Task: estimate the HSE06 hybrid DFT result for BaGa2Se2Te2 [Cccm].
Answer: transverse speed of sound in a polycrystal 1.697 km/s and elastic Debye temperature 175.0 K

Task: estimate the GGA-PBEsol result for Ru4Ni5 [I4/mmm] (same cell size and shape as Ru4Ir5).
Answer: transverse speed of sound in a polycrystal 2.851 km/s and elastic Debye temperature 391.8 K